1. reaction NiCp(NO)* → Ni(cyclo[CCHCHCHCH])(NO)* + H* on Al/Ni-terminated NiAl(110) precovered with 22.4 Ni per nm², cell cross-section 0.94 nm^2: rev-vdW-DF2 (remark: the surface itself rearranges; the layer rearranges into a higher form than its reference, and a lower one may exist) r(C···H) of the scissile bond in the transition structure 1.89 Å, absolute value of the transition-state imaginary frequency, frozen slab 492 1/cm, q_Bader(ads) at the TS -0.59 e, E_ZPE(TS) − E_ZPE(IS) -0.14 eV
2. Mo((CH3)3CN)2(N(CH3)2)2* → Mo((CH3)3CN)2(CH3NCH2)(N(CH3)2)* + H* on Mo(321) at an Si precoverage of 5.4 nm⁻², cell cross-section 1.67 nm^2: rev-vdW-DF2 r(C···H) of the scissile bond in the transition structure 1.54 Å, absolute value of the transition-state imaginary frequency, frozen slab 856 1/cm, q_Bader(ads) at the TS -2.11 e, E_ZPE(TS) − E_ZPE(IS) -0.18 eV
3. decomposition of surface-bound CH3CH(CH3)OH to surface-bound CH3CH(CH2)OH and H on Ru(0001) with 5.9 coadsorbed CH3 per nm², cell cross-section 1.02 nm^2: rev-vdW-DF2 r(C···H) of the scissile bond in the transition structure 1.50 Å, absolute value of the transition-state imaginary frequency, frozen slab 988 1/cm, q_Bader(ads) at the TS -0.15 e, E_ZPE(TS) − E_ZPE(IS) -0.13 eV
4. N(CH3)2(ads) → CH3NCH2(ads) + H(ads) on CoSi2(110) with mixed Co/Si termination: rev-vdW-DF2 r(C···H) of the scissile bond in the transition structure 1.58 Å, absolute value of the transition-state imaginary frequency, frozen slab 838 1/cm, q_Bader(ads) at the TS -0.62 e, E_ZPE(TS) − E_ZPE(IS) -0.14 eV
5. the reaction Ir(CH2CHCH2)3* + O* → Ir(CH2CHCH2)2(CH2CCH2)* + OH* on Ir(111) precovered with 5.0 O per nm², 1.61 nm² cell: rev-vdW-DF2 r(C···H) of the scissile bond in the transition structure 1.36 Å, H-O separation at the saddle point for the nascent bond 1.35 Å, absolute value of the transition-state imaginary frequency, frozen slab 1309 1/cm, q_Bader(ads) at the TS -0.23 e, E_ZPE(TS) − E_ZPE(IS) -0.11 eV
6. reaction Rh(CH2CHCHCH2)(Cp)* → Rh(CH2CHCCH2)(Cp)* + H* on Rh(111) precovered with 5.7 NH per nm², cell cross-section 1.57 nm^2: rev-vdW-DF2 r(C···H) of the scissile bond in the transition structure 1.85 Å, absolute value of the transition-state imaginary frequency, frozen slab 322 1/cm, q_Bader(ads) at the TS -0.31 e, E_ZPE(TS) − E_ZPE(IS) -0.17 eV
7. loss of one H atom from adsorbed CH3N(CH)CH2CN(CH)CH3 to the Co(0001) surface, leaving CH3N(C)CH2CN(CH)CH3* and H*: rev-vdW-DF2 (remark: the program warned about an electronic state) r(C···H) of the scissile bond in the transition structure 1.50 Å, absolute value of the transition-state imaginary frequency, frozen slab 646 1/cm, q_Bader(ads) at the TS -1.04 e, E_ZPE(TS) − E_ZPE(IS) -0.12 eV
8. the reaction Co(iPr-amd)2* → Co(CH3CH(CH2)NC(CH3)NCH(CH3)CH3)(iPr-amd)* + H* on Co/Si-terminated CoSi(100) precovered with 20.5 Co per nm², 1.56 nm² cell, iPr-amd: N,N'-diisopropylacetamidinate: rev-vdW-DF2 r(C···H) of the scissile bond in the transition structure 1.58 Å, absolute value of the transition-state imaginary frequency, frozen slab 826 1/cm, q_Bader(ads) at the TS -0.78 e, E_ZPE(TS) − E_ZPE(IS) -0.16 eV
9. the reaction CCHCHCHCHC* → CCHCHCCHC* + H* on Al/Ru-terminated RuAl(110): rev-vdW-DF2 r(C···H) of the scissile bond in the transition structure 1.59 Å, absolute value of the transition-state imaginary frequency, frozen slab 816 1/cm, q_Bader(ads) at the TS -2.09 e, E_ZPE(TS) − E_ZPE(IS) -0.15 eV